First-principles data

| crystal | space group | case | method | remark | substitution energy [eV] |
|---|---|---|---|---|---|
| anti-ReO3 copper nitride | - | Ga<sub>Cu</sub> defect, 1 out of 24 | r2SCAN+D3(BJ) | - | 0.40 |
| La<sub>6</sub>SnP<sub>2</sub>Se<sub>3</sub> | #2 | S<sub>Se</sub> defect (site 1 of 2), 1 out of 9 | r2SCAN meta-GGA | - | -0.28 |
| ordered Si<sub>0.5</sub>Ge<sub>0.5</sub> | #156 | Sb<sub>Ge</sub> defect (site 1 of 3), 1 out of 12 | r2SCAN meta-GGA | - | 1.16 |
| HfZr<sub>4</sub>TiN<sub>6</sub> | #156 | O<sub>N</sub> defect (site 1 of 6), 1 out of 18 | BEEF-vdW | doubtful: it includes the strain energy of another functional's geometry | -1.77 |